First-principles data

crystal & symmetry & system & theory & remark & result & experimental value \\
\hline
Mg₂Cd₂S₃Te & R3m & - & HSE06 & - & calculated E_g (direct) 1.423 eV & - \\
NiCu₄ & I4/m & -2.4% biaxial strain in the (001) plane & r2SCAN & - & lowest ω_opt(Γ) (< 0 if imaginary) 176.0 cm⁻¹ & - \\
Ag₇Cu & Fm-3m & - & GFN1-xTB (tight binding) & without LO-TO splitting & highest optical phonon frequency at Γ 178 cm⁻¹ & - \\
HgB₂C₈As₈ & P-3m1 & - & rVV10 & - & atomic volume 26.3 A^3/atom & - \\
CaCd₂ZnSe₄ & R3m & at 2 GPa & HSE06 & - & calculated E_g 1.83 eV & - \\
LaLuSe₂F₂ & Amm2 & - & HSE06 & - & ρ 5.904 g/cm³; ⟨d_NN⟩ 2.494 Å; Lu–neighbour distance averaged over the 3 closest atoms 2.279 Å; La–neighbour distance averaged over the 3 closest atoms 2.452 Å & - \\
Rb₄TeSeS₄ & Cm & - & optB88-vdW & - & atomic volume 31.7 A^3/atom & - \\
La₂Co₄AsP₃ & Amm2 & - & PBEsol+SOC & - & net spin moment 0.25 μ_B/atom & - \\
HfZr2N3 & P-6m2 & - & HSE12s & - & DOS within ~0.4 eV of E_F 0.203 states/eV per atom & - \\
FePdPt₂ & P4/mmm & - & PET-OMat-S (machine-learned potential) & - & heat of formation -0.19 eV/atom & - \\
W₂Pt & I4/mcm & on the lattice of W2Co & r2SCAN & without LO-TO splitting & highest optical phonon frequency at Γ 389 cm⁻¹ & - \\
AgCdHgGaTe₄ & I-4 & - & PET-OMAD-S (machine-learned potential) & - & bulk modulus B 44 GPa & - \\
AgTe₂S & Cm & - & r2SCAN & doubtful & ρ(300 K) 183.1 μΩ·cm & - \\
Sc4In2AlN7 & R3m & - & PBEsol & - & directional harmonic mean hole mass ⟨1/m_h*⟩⁻¹ 0.517 m0; Hill shear modulus 129.1 GPa; VRH Young's modulus 320.9 GPa; stiffness matrix element C11 402.9 GPa; stiffness matrix element C12 123.6 GPa & - \\
Ca₂AlAsO₆ & Fm-3m & - & MACE-MPA-0 (machine-learned potential) & - & polycrystalline longitudinal sound velocity 8.551 km s⁻¹; v_t (polycrystal) 5.210 km s⁻¹; elastic Debye temperature θ_D 782.9 K & - \\
FrRb₂TaO₄ & I-42m & - & HSE06 & - & calculated E_g (direct) 4.730 eV & - \\
Hg3ZnSe4 & R3m & - & PBEsol & - & heat of formation -0.30 eV/atom & - \\
rutile CrO₂ & - & - & PBEsol+U & not the ground state & net spin moment 0.00 μ_B/atom & saturation moment per atom = 0.69 μB (low-temperature saturation value) \\
KRbLaYTe₄ & P2/m & +1.6% biaxial strain in the (001) plane, other dimensions held & SOGGA & - & total energy per atom referenced to zero strain 3.790 meV atom⁻¹; average in-plane stress (tensile positive) 1.033 GPa & - \\
Rh₃Ir & Pm-3m & +1.5% uniaxial strain along [001] & HSE06 & - & lowest ω_opt(Γ) (< 0 if imaginary) 160.1 cm⁻¹ & - \\
BaZn₂GaGe & I-4m2 & - & MS-PBEl & - & atomic volume 22.1 A^3/atom & - \\
BaCuGa2 & R-3m & - & PET-OMat-S (machine-learned potential) & without LO-TO splitting & highest optical phonon frequency at Γ 179 cm⁻¹ & - \\
ordered Sc₀.₄In₀.₆N & Imm2 & - & PBEsol & - & lowest ω_opt(Γ) (< 0 if imaginary) 77.28 cm⁻¹ & - \\
ScFePt₂ & C2/m & - & r2SCAN+rVV10 & - & net spin moment 0.70 μ_B/atom & - \\